First-principles data

| formula | symmetry | theory | remark | energy relative to the composition-weighted average of SbSn<sub>2</sub> and SbGe<sub>2</sub> in their P2 forms [meV/atom] |
|---|---|---|---|---|
| Sb<sub>4</sub>Sn<sub>7</sub>Ge | P2 | PBEsol | doubtful: the cell and its end members may not have kept one structure | 3.916 |